First-principles data

When MoZrS4 in Cmmm is calculated with DFT (r2SCAN), the mean density of states in a window of roughly ±0.2 eV centred on E_F is 0.765 states/eV per atom.
When pyrite-type platinum diphosphide is calculated with DFT (PBEsol), the hole effective mass (harmonic mean over directions) is 0.222 m_e.
We ran DFT (PBEsol) on Al2GaInP4 in R3m (-2% (0001) biaxial strain) and found that its strain energy is 9.560 meV/atom and its mean in-plane stress σ_∥ (positive = tensile) is -3.646 GPa.
When Si7C3 in R3m (+0.75% (0001) biaxial strain) is calculated with BLYP (remark: doubtful), the strain energy is 0.906 meV/atom.
We ran PBE+D3 on AuNaCs2Cl6 in I4/mmm (at 1.5 GPa) and found that its calculated minimum vertical band gap is 0.914 eV.
We ran PET-OMat-S (machine-learned potential) on In2AsSb in C222 (-1% uniaxial strain along [100]) and found that its atomic volume is 25.7 Å³/atom.
When zinc-blende SiGe in F-43m is calculated with DFT (PBEsol), the K_0 is 77 GPa.
When NbTiN2 in P4/mmm (+1.6% uniaxial deformation along [001]) is calculated with DFT (PBE), the strain energy is 4.169 meV/atom and the axial stress under uniaxial loading (tensile positive) is 8.163 GPa.
When AlFeLa2O6 in Fm-3m is calculated with DFT (r2SCAN) (remark: doubtful), the average electron effective mass is 1.90 m_e.
When AlHf5SiC3 in R3m (+2% (0001) biaxial strain) is calculated with SevenNet-0 (machine-learned potential), the strain energy is 8.939 meV/atom and the mean in-plane stress σ_∥ (positive = tensile) is 4.554 GPa.
When TaVRu2 in P4/mmm is calculated with DFT (PBEsol), the mean density of states in a window of roughly ±0.2 eV centred on E_F is 0.960 states/eV per atom and the average Fermi velocity is 3.537 10⁵ m/s.
When rock-salt AgF in Fm-3m (+0.5% biaxial strain in the (110) plane) is calculated with DFT (PBE) (remark: doubtful), the mean density of states in a window of roughly ±0.2 eV centred on E_F is 0.182 states/eV per atom.
We ran DFT (PBEsol) on SnSc2La2Si in I4mm and found that its cell parameter a is 4.398 Å, its cell parameter along the c axis is 16.31 Å, its mass per unit volume is 5.416 g/cm^3, its average distance from each atom to its closest neighbor is 3.011 Å, its minimum first-shell coordination distance d_min of Sn is 3.041 Å and its maximum distance from Sn to its first-shell neighbors is 3.369 Å.
We ran DFT (PBEsol) on ordered In0.5Al0.5Sb in P-4m2 (under uniaxial strain of +2.4% in the [001] direction, other dimensions fixed) and found that its average distance from each atom to its closest neighbor is 2.729 Å, its minimum first-shell coordination distance d_min of Al is 2.700 Å and its maximum distance from Al to its first-shell neighbors is 2.700 Å.
We ran DFT (r2SCAN) on HfTiCN in Pm (+1.6% uniaxial deformation along [001]) and found that its maximum distance from Hf to its first-shell neighbors is 2.300 Å and its mean transverse strain ε_trans is -0.296 %.
When Hf2SrBaO6 in P4/mmm (under uniaxial strain of +2% in the [010] direction, other dimensions fixed) is calculated with hybrid DFT (HSE06), the calculated minimum vertical band gap is 5.348 eV.
When HgCaC2O6 in R-3 is calculated with DFT (PBEsol), the ΔE_f is -1.69 eV atom⁻¹.
When Bi2Na2S3Te in Cm (+1.6% uniaxial deformation along [100]) is calculated with GLLB-SC, the average electron effective mass is 0.28 m_e.
When SnTiS4 in Imma (+0.75% (100) biaxial strain) is calculated with DFT (PBE), the strain energy is 0.540 meV/atom and the mean in-plane stress σ_∥ (positive = tensile) is 0.638 GPa.
We ran PBE+U on Cu3Mn4TmO12 in Im-3 and found that its ΔE_f is -1.84 eV atom⁻¹.
We ran LAK on Re3VZrHf in P63mc (+1.5% (0001) biaxial strain) and found that its mean density of states in a window of roughly ±0.4 eV centred on E_F is 0.628 states/eV per atom.
We ran DFT (PBE) on Zn2Ta in P63/mmc (+1% (0001) biaxial strain) (remark: doubtful) and found that its mean density of states in a window of roughly ±0.4 eV centred on E_F is 0.505 states/eV per atom.
When Sn2CSi in P3m1 is calculated with LAK (remark: doubtful: it includes the strain energy of another functional's geometry), the ΔE_f is 0.74 eV atom⁻¹.
We ran DFT (r2SCAN) on Hf4CN3 in I4/mmm (at 16 GPa) and found that its cell parameter a is 4.462 Å, its cell parameter along the c axis is 8.950 Å, its mass per unit volume is 14.31 g/cm^3, its average distance from each atom to its closest neighbor is 2.219 Å, its minimum first-shell coordination distance d_min of Hf is 2.199 Å and its maximum distance from Hf to its first-shell neighbors is 2.276 Å.
When Sn4GeSi7 in Cm is calculated with r2SCAN+rVV10 (remark: doubtful: it includes the strain energy of another functional's geometry), the ΔE_f is 0.19 eV atom⁻¹.
When LaAuAl3 in I4mm is calculated with DFT (PBE), the softest optical mode frequency at q = 0 (negative if unstable) is 78.66 1/cm.
When BVO4 in I-4 (at 4 GPa) is calculated with DFT (PBE) (remark: doubtful), the hole effective mass (harmonic mean over directions) is 3.264 m_e.
Experiment gives YCo5 (P6/mmm) a saturation moment per atom of 1.37 μB (CaCu5 type, 1.4 K). When YCo5 in P6/mmm is calculated with DFT (PBEsol), the magnetic moment per atom is 1.18 μB/atom.
When TiHfPb2O6 in P4/mmm (at 4 GPa) is calculated with DFT (PBE), the cell parameter a is 4.062 Å, the cell parameter along the c axis is 8.027 Å, the mass per unit volume is 9.237 g/cm^3, the average distance from each atom to its closest neighbor is 2.147 Å, the minimum first-shell coordination distance d_min of O is 1.916 Å and the maximum distance from O to its first-shell neighbors is 2.097 Å.
We ran DFT-LDA on Fe4C in Pm-3m (spins ferromagnetic) and found that its mass per unit volume is 7.888 g/cm^3.
When PtCoFeTi in P4mm (+2% uniaxial deformation along [110]) is calculated with DFT (PBE), the calculated electronic band gap is 0.00 eV.
When NbHf2TiSi4 in Pmmm (shear strain of +3.6% between the [010] and [001] directions) is calculated with DFT (PBEsol), the average distance from each atom to its closest neighbor is 2.620 Å, the minimum first-shell coordination distance d_min of Ti is 2.578 Å and the maximum distance from Ti to its first-shell neighbors is 2.578 Å.